[r²SCAN] Ag₂CdZrSe₂Te₂ (Fmm2): E_f = -0.60 eV per atom
[TASK] Mg₄VO₅ (I4/m) (remark: not the ground state): highest spin magnetic moment among all atomic sites = 2.724 μB
[SG4] AgSbTe (C2/m): V/N = 26.2 Å³/atom
[GGA-PBEsol] Sr₂Mn₂OTe₂F₂ (I4/mmm): calculated E_g^dir = 0.711 eV
[GGA-PBEsol] BaPt₃Ga₂ (P6/mmm): E_f = -0.83 eV per atom
[GGA-PBEsol] MnAl₂ (P4/mmm): V/N = 15.6 Å³/atom
[r²SCAN] Y2PdRh (P4/mmm): phonon-limited basal-plane resistivity at room temperature = 11.43 μΩ-cm, ρ_c (phonon-limited, 300 K) = 9.738 μΩ-cm, λ = 0.283, electron mean free path λ (300 K) = 11.42 nm
[r²SCAN] Li₂SnO₃ (lithium metastannate) (Cmmm): lowest Γ-point phonon frequency excluding acoustic modes (imaginary reported as negative) = 243.3 1/cm
[LDA] SnSiGe₂ (P3m1), under 6 GPa: D(E) averaged from about 0.2 eV below to about 0.2 eV above E_F = 0.113 states/eV per atom
[HSE] CaCuSi₂ (P6₃/mmc) (remark: doubtful: it includes the strain energy of another functional's geometry): E_f = -0.20 eV per atom
[HISS] In (I4/mmm), +1.6% uniaxial strain along [110], other dimensions held: calculated E_g = 0.00 eV [experiment: unstrained In (I4/mmm): band gap 0 eV (a metal, no gap)]
[r²SCAN] Ba₄Hf₃O₁₀ (I4/mmm), under 2 GPa: volumetric strain = -1.332 %
[HSE] Na2Ag2SeTe (P-6m2): calculated E_g^dir = 0.512 eV, harmonic mean of the directional hole effective masses = 0.173 m₀
[r²SCAN] YAuCuIn (Imm2): lattice parameter a = 4.798 angstrom, lattice parameter b = 4.810 angstrom, lattice constant c = 6.785 angstrom, mass density = 9.844 g/cm3, average nearest-neighbor distance ⟨d_NN⟩ = 2.934 angstrom, Au–neighbour distance averaged over the 8 closest atoms = 2.941 angstrom
[r²SCAN] Tl₂ThSnS₄ (P2/m) (remark: doubtful): harmonic mean of the directional hole effective masses = 0.329 m₀
[r2SCAN+SOC] BaLa₂Zn₂ (Cmmm): calculated E_g = 0.00 eV